DFT results

At the r²SCAN level, Y₂IrPtSi₄ in Amm2 shows an energy of formation of -1.04 eV per atom. At the r²SCAN+U level, Co2Fe3Sb(PO4)6 in P1 shows an elastic constant (C11) of 205 GPa, an elastic constant (C12) of 106 GPa, an elastic constant (C13) of 101 GPa, an elastic constant (C22) of 223 GPa, an elastic constant (C23) of 112 GPa and an elastic constant (C33) of 233 GPa. At the r²SCAN level, Rb₃LiCe₂O₆ in C2/m shows an electron density of states mass of 14 m_e, an effective density of conduction states at 300 K of 1.3e+21 per cm³, a distance to the next conduction band of 0.03 eV, a hole mass of 4.3 m_e, a hole density of states mass of 12 m_e and an effective density of valence states at 300 K of 9.9e+20 per cm³. According to r²SCAN, Ag4Zn2Al3 in C2/m has an absorption of a small sphere in water (400 to 700 nm) of 9.3 μm²/μm³ and an absorption of a small sphere in water (700 to 1350 nm) of 3.3 μm²/μm³. According to r²SCAN, Zr₂O in P-31m has a field gradient Vzz (Zr) of 2.29 ×10²¹ V/m², a field gradient's asymmetry (Zr) of 0.20, a quadrupole coupling size (Zr) of 9.74 MHz and a highest NQR line (Zr) of 2.90 MHz. According to HSE, K₃RhO₃ in P-1 has a theoretical least direct gap of 2.63 eV and a theoretical band gap with spin-orbit coupling of 2.59 eV. At the r²SCAN level, MgAg₅In₂ in I4/mmm shows an interband ε2 (3 eV) of 7.9 and an interband ε2 (5 eV) of 2.8. At the r²SCAN+rVV10 level, Ac₄AuI₅ in C2/m shows a mean Bader basin volume (Au) of 43.5 Å³, a mean Bader basin volume (Ac) of 29.6 Å³ and a mean Bader basin volume (I) of 51.5 Å³. At the r²SCAN+rVV10 level, K2PaNpSe4 in P2/m shows a nearest neighbours (Pa–Se) of 2.91 Å, a nearest neighbours (Np–Se) of 2.95 Å and a nearest neighbours (K–Se) of 3.26 Å. According to r²SCAN, Ca5Cu2Au in I4/mcm has a shear modulus of 15.5 GPa, a Young's modulus of 40.7 GPa, a Poisson ratio of 0.32, a density of 4.05 g/cm³, a hydrostatic bulk modulus of 36.8 GPa and a universal anisotropy index of 0.25. At the r²SCAN+rVV10 level, MgHgZn2Se4 in I-42m shows a nearest neighbours (Zn–Se) of 2.46 Å, a nearest neighbours (Mg–Se) of 2.55 Å and a nearest neighbours (Hg–Se) of 2.65 Å. At the r²SCAN level, Sc₆Ni₅Zn in Cmmm shows an interband ε2 (3 eV) of 12 and an interband ε2 (5 eV) of 9.0. According to r²SCAN, AgIn₄Sn₄ in I-42m has a states at Fermi level with spin-orbit coupling of 0.50 per eV per atom. According to r²SCAN, Fe₆CoIr in P4/mmm has a resistivity times mean free path along worst axis of 13.2 ×10⁻¹⁶ Ω m² and a spin polarisation of current of 45 %. At the r²SCAN+rVV10 level, K₃Ce₃GeSe₈ in R-3m shows a theoretical band gap of 0.00 eV. At the r²SCAN+U+rVV10 level, LiTlMn₂Br₆ in C2/c shows an energy above hull of 100 meV/atom, a density of 4.21 g/cm³ and a formation energy with spin-orbit coupling of -1.184 eV/atom.